Calculated properties

With r2SCAN meta-GGA, we obtain for the nickel palladium silicide NiPdSi (P4/nmm) a reaction energy ΔE for loss of nickel as the elemental solid of 0.87 eV per Ni atom.